According to DFT (PBEsol), mercury at the lithium position (HgLi) (site 2 of 2) in NbTaLi2O6 in R3 (1 out of 8) has a substitution energy of 5.7 eV.